Simulation summary

At the HSE06 level, an O vacancy near the interface of HfO2 on In-terminated InP(001) (1.2 Å into the amorphous HfO2 from interface 1, the upper cation-terminated (001) face of InP against HfO2, at a site bonded to 2 Hf + 1 In) (remark: one site in one model; a nearby site is lower; a lower state of another sort isn't counted; a lower structure may be missing; this method missed its lab check) shows an effective correlation energy U (negative for negative-U behavior), charge state +1 of -0.15 eV.